Calculated properties

compound; space group; functional; remark; result
BaMg3Ir; Pm-3m; r²SCAN; -; average volume per atom 27 Å^3/atom
RbK2Tl3Br6; C2/m; r2SCAN+rVV10; -; "number of electrons in occupied 4p states per Rb atom 6.0; barycentre of the filled part of the Rb 4p band referenced to the valence band edge Ev -9.45 eV; number of electrons in occupied 3p states per K atom 6.0; barycentre of the filled part of the K 3p band referenced to the valence band edge Ev -12.23 eV; number of electrons in occupied 6s states per Tl atom 2.0; barycentre of the filled part of the Tl 6s band referenced to the valence band edge Ev -3.29 eV"
Ca2IrZn2; C2/m; r²SCAN; -; "Bader partial charge averaged over Ca sites 1.35 e; Bader partial charge averaged over Ir sites -1.78 e; Bader partial charge averaged over Zn sites -0.46 e"
MgPdAu; Cm; r²SCAN; metallic, and in good metals electrons carry most of the heat; "B/G 2.58; longitudinal sound velocity 4.12 km/s; transverse acoustic velocity 2.08 km/s; average sound velocity 2.33 km/s; Debye temperature 274 K; minimum lattice thermal conductivity κ_min 0.72 W m-1 K-1"
Ag6Au2Ga; C2/m; r²SCAN; -; "Bader partial charge averaged over Ag sites 0.05 e; Bader partial charge averaged over Au sites -0.43 e; Bader partial charge averaged over Ga sites 0.53 e"
C9H4MnN2O4; P21/c; r2SCAN+rVV10; -; total magnetic moment per atom 0.0 Bohr magnetons per atom
ZnIn2Cl8; C2/m; r2SCAN+rVV10 shifted to the HSE06 gap; -; "direct optical absorption onset E_onset at 1 μm⁻¹ 4.59 eV; computed onset energy in excess of the band gap Eg 0.32 eV; direct optical absorption onset E_onset at 10 μm⁻¹ 6.08 eV; absorption coefficient at 589 nm from direct transitions 0.00 per μm; theoretical maximum power conversion efficiency of a 0.5 μm thick solar cell from direct absorption 0.0 %"
SrLaPt2Ge4; Amm2; r²SCAN; -; "stiffness coefficient c44 43.8 GPa; stiffness coefficient c55 45.7 GPa; stiffness coefficient c66 37.4 GPa"